DFT results

r²SCAN+U+rVV10 shifted to the HSE06 gap gives CrZnRbCl6 (space group P312) a direct absorption edge (α = 1 μm⁻¹) of 4.20 eV, a calculated E_onset − E_g of 0.04 eV, a direct absorption edge (α = 10 μm⁻¹) of 4.32 eV, a direct-transition absorption coefficient α(589 nm) of 0.00 per μm and an ideal solar cell efficiency for a 0.5 μm thick absorber with direct absorption only of 0.0 %.

r²SCAN predicts that Ni2YBaP2 (space group P-3m1) has a Ba 5p PDOS per atom integrated over occupied states of 6.0, an occupied Ba 5p band centre relative to E_F of -13.66 eV, an Y 4d PDOS per atom integrated over occupied states of 2.1, a Ni 3d PDOS per atom integrated over occupied states of 9.0, an occupied Ni 3d band centre relative to E_F of -1.74 eV and a P 3p PDOS per atom integrated over occupied states of 4.2.

r²SCAN gives Cu3Ag2Al8 (space group Cmmm) a lightness (L*) of 81, an a* of -3, a b* value of -6 and a chroma C* of 6.

r²SCAN gives iridium-193 Mössbauer spectra of Ir2La2Si (space group C2/c) an isomer shift at Ir nuclei with respect to a metallic Ir absorber of 1.27 mm/s.

r²SCAN predicts that K2HgS2O8 (space group R-3m) has a calculated smallest same-k valence-to-conduction gap with SOC of 2.07 eV.

r²SCAN predicts that MnSrAsF (space group P4/nmm) has a shear modulus G of 36.3 GPa, a modulus of elasticity in tension of 90.0 GPa, a ν of 0.24, a mass per unit volume of 5.06 g cm⁻³, a hydrostatic bulk modulus of 57.6 GPa and a universal elastic anisotropy (A_U) of 0.28.

r²SCAN predicts that Sn3PdY4 (space group Pmm2) has an electric field gradient V_zz at Pd of 6.09 ×10²¹ V/m², an asymmetry parameter of the electric field gradient at Pd of 0.14, a Pd quadrupolar coupling constant C_Q (absolute value) of 97.2 MHz and a position of the highest-frequency peak in the palladium NQR spectrum of 29.0 MHz.

HSE06 predicts that InHCl (space group I4/mmm) has a calculated E_g^dir of 3.53 eV and a calculated band gap with SOC of 3.45 eV.

r²SCAN predicts that Cu3Rh2Sc4 (space group C2/m) has a lightness (L*) of 73, an a* of 7, a b* value of 4 and a chroma C* of 8.

r²SCAN+rVV10 gives C7H6N2S2 (space group P2_1/c) an E(VB) − E(VB−1) of 0.10 eV.

r²SCAN predicts that ordered Ta0.5Nb0.5W7 (space group Cmmm) has a Ta 5d PDOS per atom integrated over occupied states of 4.0, an occupied Ta 5d band centre relative to E_F of -2.68 eV, a Nb 4d PDOS per atom integrated over occupied states of 4.3, an occupied Nb 4d band centre relative to E_F of -2.69 eV, a W 5d PDOS per atom integrated over occupied states of 4.9 and an occupied W 5d band centre relative to E_F of -3.00 eV.

r²SCAN predicts that Rh2PtK2O6 (space group C2/m) has a shortest Pt–O bond length of 2.04 Å, a shortest Rh–O bond length of 2.06 Å and a shortest K–O bond length of 2.67 Å.

r²SCAN+U predicts that CrS2IO8 (space group C2/m) has a hull distance of 48 meV/atom, a mass per unit volume of 3.23 g cm⁻³ and a formation energy E_f calculated with spin–orbit coupling (SOC) of -1.465 eV atom⁻¹.

HSE06 gives BiBaIO6 (space group P312) a calculated E_g^dir of 4.09 eV, a calculated band gap with SOC of 3.67 eV and a calculated smallest same-k valence-to-conduction gap with SOC of 3.72 eV.

r²SCAN predicts that Pt3Cu4 (space group R-3) has a mean imaginary part of the interband dielectric function from 800 to 2500 nm of 35.

r²SCAN gives SnNi2Tb6 (space group Immm) an elastic tensor component C11 of 90.7 GPa, an elastic tensor component C12 of 36.5 GPa, an elastic tensor component C13 of 49.2 GPa, an elastic tensor component C22 of 86.3 GPa, an elastic tensor component C23 of 44.5 GPa and an elastic tensor component C33 of 91.8 GPa.

GW (G0W0 from r²SCAN) predicts that GaO (space group Immm) has a calculated E_g^dir of 3.70 eV, a Z factor at the valence band edge of 0.79, a quasiparticle residue at the bottom of the conduction band of 0.82, a calculated band gap with SOC of 3.70 eV and a calculated smallest same-k valence-to-conduction gap with SOC of 3.70 eV.

r²SCAN predicts that In9Ag2La3 (space group Immm) has an In 5s PDOS per atom integrated over occupied states of 1.1, an occupied In 5s band centre relative to E_F of -5.94 eV, an In 5p PDOS per atom integrated over occupied states of 2.1 and an occupied In 5p band centre relative to E_F of -2.96 eV.

r²SCAN gives GaMnCrTa (space group F-43m) a volume per atom of 14 Å^3/atom.

r²SCAN predicts that Ho11In6Si4 (space group I4/mmm) has a volume per atom of 25 Å^3/atom.

r²SCAN gives HfK2TeO6 (space group Fm-3m) a volume per atom of 13 Å^3/atom.

r²SCAN gives AlCa2F8 (space group C2/m) an average atomic basin volume of calcium from Bader analysis of 11.3 Å^3, an average atomic basin volume of aluminum from Bader analysis of 3.0 Å^3 and an average atomic basin volume of fluorine from Bader analysis of 14.1 Å^3.

r²SCAN predicts that Al3Zn4AuLa2 (space group P-4m2) has a ⟨q_Bader⟩(La) of 1.47 e, a ⟨q_Bader⟩(Au) of -1.19 e, a ⟨q_Bader⟩(Zn) of -0.90 e and a ⟨q_Bader⟩(Al) of 0.62 e.

r²SCAN+U predicts that MnMgF4 (space group Cm) has an electron effective mass m* of 0.56 m_e.